{"formula": "L10 NiCu", "sg": "P4/mmm", "case": "(110) surface, 10.5 Å film", "xc": "PBEsol", "WF [eV]": 4.98}
{"formula": "ordered Ga₀.₅Al₀.₅N", "sg": "Cm, No. 8", "xc": "r2SCANh", "computed maximum bandgap in the neighbourhood of the Fermi energy [eV]": 4.151, "computed energy of the lowest unoccupied state relative to the highest occupied state [eV]": 4.151}